{"compound": "intermetallic TiRh7", "space_group": "No. 225", "system": "under biaxial strain of +2% in the (110) plane, other dimensions fixed", "method": "r2SCAN", "remark": "doubtful: the k-mesh, or the interpolation on it, may be too coarse", "mean density of states in a window of roughly ±0.2 eV centred on EF [states/eV per atom]": 0.910}
{"compound": "intermetallic Sc5RuAg4", "space_group": "No. 123", "method": "PET-OMat-S (machine-learned potential)", "C44 [GPa]": 43.94, "Poisson's ratio from the Hill-averaged bulk and shear moduli": 0.327, "polycrystalline P-wave velocity [km s⁻¹]": 4.548, "shear sound speed (polycrystalline) [km s⁻¹]": 2.308, "ΘD (elastic) [K]": 286.1}
{"compound": "iron dichloride (FeCl2)", "space_group": "No. 4", "lab value": "FeCl2 (R-3m): ordered moment = 4.2 μB (for Fe, 4.2 K)", "method": "r²SCAN+rVV10", "remark": "not the ground state", "highest spin moment of any atom [Bohr magnetons]": 3.597}
{"compound": "Sn3S4Te2", "space_group": "No. 164", "method": "TPSS", "mean density of states in a window of roughly ±0.2 eV centred on EF [states/eV per atom]": 0.282}